DFT results

rev-vdW-DF2 predicts that the Si(CH3)(OH) adsorbate on Ru(0001) has a minimum bond length from adsorbed-species silicon to surface ruthenium of 2.38 Å, a minimum bond length from adsorbed-species oxygen to surface ruthenium of 2.25 Å, a d(C–H) in the adsorbate of 1.10 Å, a d(C–Si) in the adsorbate of 1.88 Å, a d(Si–O) in the adsorbate of 1.76 Å and a d(O–H) in the adsorbate of 0.98 Å.